Simulation summary

## W3TeO12 (P1)
r2SCAN results
remark: no self-trapped carrier was found
self-trapping energy E<sub>ST</sub> for electrons: 0.00 eV

## two-layer pseudowollastonite (monocalcium silicate)
r2SCAN results
remark: no self-trapped carrier was found
self-trapping energy E<sub>ST</sub> for electrons: 0.00 eV

## orthorhombic Cu<sub>2</sub>O<sub>7</sub>Sr<sub>4</sub> (Cmmm)
r2SCAN results
self-trapping energy E<sub>ST</sub> for electrons: 0.09 eV
electron polaron level depth (E<sub>CBM</sub> − ε<sub>pol</sub>): 0.61 eV
self-trapping energy E<sub>ST</sub> of an electron polaron on a metal or metalloid atom: 0.09 eV

## orthorhombic NaNbO<sub>3</sub> (sodium metaniobate) (Pna2<sub>1</sub>)
r2SCAN results
remark: no self-trapped carrier was found
self-trapping energy E<sub>ST</sub> for electrons: 0.00 eV

## Ruddlesden-Popper dibarium stannate (I4/mmm)
r2SCAN results
remark: no self-trapped carrier was found
self-trapping energy E<sub>ST</sub> for electrons: 0.00 eV

## monoclinic CaMg<sub>3</sub>O<sub>12</sub>Si<sub>4</sub> (C2)
r2SCAN results
remark: no self-trapped carrier was found
self-trapping energy E<sub>ST</sub> for electrons: 0.00 eV

## monoclinic HfO<sub>4</sub>Sn (P2/c)
r2SCAN results
self-trapping energy E<sub>ST</sub> for electrons: 0.20 eV
electron polaron level depth (E<sub>CBM</sub> − ε<sub>pol</sub>): 1.52 eV
self-trapping energy E<sub>ST</sub> of an electron polaron on a metal or metalloid atom: 0.20 eV

## triclinic ordered PbZr<sub>0.75</sub>Ti<sub>0.25</sub>O<sub>3</sub> (P1)
r2SCAN results
self-trapping energy E<sub>ST</sub> for electrons: 0.57 eV
electron polaron level depth (E<sub>CBM</sub> − ε<sub>pol</sub>): 1.41 eV
self-trapping energy E<sub>ST</sub> of an electron polaron on a metal or metalloid atom: 0.57 eV

## orthorhombic ordered In<sub>0.5</sub>Al<sub>0.5</sub>O (Pna2<sub>1</sub>)
r2SCAN results
remark: no self-trapped carrier was found
self-trapping energy E<sub>ST</sub> for electrons: 0.00 eV

## cubic Lu<sub>2</sub>Sn<sub>2</sub>O<sub>7</sub> (lutetium stannate) (Fd-3m)
r2SCAN results
remark: no self-trapped carrier was found
self-trapping energy E<sub>ST</sub> for electrons: 0.00 eV

## orthorhombic lutetium tungstate
r2SCAN results
self-trapping energy E<sub>ST</sub> for electrons: 0.80 eV
electron polaron level depth (E<sub>CBM</sub> − ε<sub>pol</sub>): 2.22 eV
depth of the self-trapped electron level on W: 2.22 eV

## triclinic AuNaO<sub>6</sub>Se<sub>2</sub> (P-1)
r2SCAN+rVV10 results
self-trapping energy E<sub>ST</sub> for electrons: 0.69 eV
electron polaron level depth (E<sub>CBM</sub> − ε<sub>pol</sub>): 1.52 eV
depth of the self-trapped electron level on Au: 1.52 eV

## tetragonal O<sub>7</sub>Ra<sub>3</sub>Zr<sub>2</sub> (I4/mmm)
r2SCAN results
remark: no self-trapped carrier was found
self-trapping energy E<sub>ST</sub> for electrons: 0.00 eV

## orthorhombic AlGaO<sub>3</sub> (Pna2<sub>1</sub>)
r2SCAN results
remark: no self-trapped carrier was found
self-trapping energy E<sub>ST</sub> for electrons: 0.00 eV

## orthorhombic BBaBiO<sub>4</sub> (Pna2<sub>1</sub>)
r2SCAN results
self-trapping energy E<sub>ST</sub> for electrons: 1.32 eV
electron polaron level depth (E<sub>CBM</sub> − ε<sub>pol</sub>): 3.24 eV

## Ruddlesden-Popper Ba<sub>2</sub>O<sub>4</sub>Zr
r2SCAN results
remark: no self-trapped carrier was found
self-trapping energy E<sub>ST</sub> for electrons: 0.00 eV